{"compound": "Ba₂CaS₄Sr", "space_group": "#10", "method": "r2SCAN meta-GGA", "hole mass (harmonic mean over directions) [m_e]": 0.643}
{"compound": "Mg₂O₆SnTi", "space_group": "#146", "method": "r2SCAN meta-GGA", "hole mass (harmonic mean over directions) [m_e]": 1.685, "highest zone-centre vibration of the computed cell [cm⁻¹]": 684.8}